DFT results

* cubic TiNi₅ (space group F4̄3m, #216): OFR2 energy of formation -0.24 eV/atom
* trigonal Ti₃Nb₂W₂N₇ (space group P3m1, #156): r2SCAN+D3(BJ)-ATM+SOC energy of formation -1.28 eV/atom
* Ti6NbBi (space group Amm2): HSE06 energy of formation -0.05 eV/atom
* triclinic Ga₄Al₂PSb₃As₂ (space group P1, #1): MS2 (remark: doubtful: it includes the strain energy of another functional's geometry) energy of formation -0.26 eV/atom
* orthorhombic WMoS₃Se (space group Pmc2₁, #26), two-dimensional (2D) nanosheet, 1 monolayer: optB88-vdW (remark: doubtful: it includes the strain energy of another functional's geometry) energy of formation -0.83 eV/atom
* tetragonal Ta₃Nb₄ (space group I4/mmm, #139): SevenNet-l3i5 (machine-learned potential) energy of formation -0.01 eV/atom
* monoclinic Sc₆Se₅S (space group C2/m, #12): r2SCAN-L (remark: doubtful: it includes the strain energy of another functional's geometry) energy of formation -1.78 eV/atom
* tetragonal Cs₂TiClBr₅ (space group I4mm, #107): PBEsol energy of formation -1.73 eV/atom
* tetragonal NbPd₄ (space group I4/m, #87): WC (remark: doubtful: it includes the strain energy of another functional's geometry) energy of formation -0.38 eV/atom
* LiAgHgBr4 (space group I-4): HSE06 energy of formation -0.92 eV/atom
* tetragonal Ir₃CuZn₄ (space group I4/mmm, #139): HSE06 (remark: doubtful: it includes the strain energy of another functional's geometry) energy of formation -0.24 eV/atom
* monoclinic YMoN₃ (space group C2/c, #15): LDA (remark: doubtful: it includes the strain energy of another functional's geometry) energy of formation -1.47 eV/atom
* monoclinic BaGa₄O₇ (space group C2/c, #15): r²SCAN energy of formation -2.29 eV/atom
* cubic Pd₁₂AlCd₃ (space group Im3̄m, #229): LAK (remark: doubtful: it includes the strain energy of another functional's geometry) energy of formation -0.29 eV/atom
* rhombohedral FePt₂Ni₂ (space group R3m, #160): optB88-vdW (remark: doubtful: it includes the strain energy of another functional's geometry) energy of formation -0.04 eV/atom
* orthorhombic Ag₂ZnF₅ (space group Cmcm, #63): LDA energy of formation -1.63 eV/atom